DFT results

r2SCAN gives tetragonal Nb7Au (P4/mmm, no. 123) (16 GPa) a lowest optical phonon frequency at Γ (imaginary shown as negative) of 103.2 cm-1. PBEsol gives rhombohedral SnPb3O6 (R3, no. 146) a static k value of 13. PET-OMAD-S (machine-learned potential) predicts that cubic LiZrPdGa (F-43m, no. 216) has a VRH shear modulus G of 44.62 GPa, a VRH Young's modulus of 118.7 GPa, a second-order elastic constant C11 of 144.4 GPa, a second-order elastic constant C12 of 102.3 GPa, a second-order elastic constant C44 of 73.31 GPa and a polycrystalline Poisson's ratio ν (Hill average) of 0.330. SevenNet-l3i5 (machine-learned potential) predicts that YCo2P2 (I4/mmm) (-0.8% biaxial strain in the (100) plane) has an elastic strain energy of 1.595 meV/atom and a mean in-plane stress σ∥ (positive = tensile) of -2.333 GPa. PBEsol on HSE06 bands with spin–orbit coupling predicts that zinc blende ZnSe (F-43m, no. 216) has an isotropically averaged electron mobility μe at 300 K of 741.0 cm²/(V s), an electron mobility parallel to the applied stress at 300 K of 741.0 cm²/(V s), an electron mobility μe at 300 K averaged over directions normal to the stress axis of 741.0 cm²/(V s), a μh (300 K, directional average) of 68.30 cm²/(V s), a longitudinal hole mobility μh (along the stress, T = 300 K) of 68.30 cm²/(V s) and a mean transverse hole mobility μh (⊥ loading axis, T = 300 K) of 68.30 cm²/(V s). In experiments on ZnSe (F-43m), the electron mobility is 530 cm²/(V s) (zincblende, 298 K) and the hole mobility is 28 cm²/(V s) (298 K). HSE06 gives tetragonal Sc4PdAg3 (P4/mmm, no. 123) a N(E) within ~0.2 eV of EF of 0.632 states/eV per atom. r2SCAN gives monoclinic Pb2Ge3C (Cm, no. 8) (2 GPa) a N(E) within ~0.2 eV of EF of 0.112 states/eV per atom. r2SCAN predicts that orthorhombic AgCu2PS4 (Pmn21, no. 31) (-1.6% (001) biaxial strain) has an elastic strain energy of 4.071 meV/atom and a mean in-plane stress σ∥ (positive = tensile) of -2.220 GPa. rVV10 gives monoclinic ordered ZrS0.5SeTe0.5 (Cm, no. 8) (-0.5% [010] uniaxial strain) a lowest optical phonon frequency at Γ (imaginary shown as negative) of 60.70 cm-1. PET-MAD-S 1.6 (machine-learned potential) predicts that rhombohedral ordered Mg0.2Cd0.8S (R3m, no. 160) has a heat of formation of -1.0 eV atom⁻¹. PBEsol predicts that tetragonal ZnInGaS4 (I-4, no. 82) has a ΘD (elastic) of 293.0 K. r2SCAN gives rhombohedral LiRhSe2 (R-3m, no. 166) a heat of formation of -0.8 eV atom⁻¹.